Q: What does CCSD(T) embedded in RPA+ give for V_O-mediated Cl_O diffusion in θ-Al2O3 (singly positive) (remark: At the highest saddle the closed shell isn't the lowest electronic state; The program warned of gap_may_close; A doubles amplitude reaches 0.18, so one determinant may be a poor start; this method missed its lab check)?
A: The ΔEm ([0 1 0] direction) is 4.74 eV.

Q: What does r²SCAN give for diffusion of interstitial Pt in monoclinic ZrO2 (doubly positive) (remark: this method missed its lab check)?
A: The ΔEm ([1 0 1] direction) is 3.71 eV.

Task: estimate the r²SCAN result for Ni migration by the interstitial mechanism in GaP (zinc-blende, charge 0).
Answer: barrier to long-range migration in 3D 0.66 eV

Task: estimate the HSE06 result for diffusion of interstitial Cr in 4H-SiC (space group #186) (net charge 0) (remark: At the highest saddle the closed shell isn't the lowest electronic state; If the spin changes on the way, to 2 unpaired electrons, the barrier in r2SCAN in the smaller cell could be as low as 3.01 eV; If the spin changes on the way, to 4 unpaired electrons, the barrier in r2SCAN could be as low as 2.60 eV; If the spin changes on the way, to 4 unpaired electrons, the barrier in HSE06 could be as low as 2.50 eV).
Answer: Em in the (0 0 1) plane 3.50 eV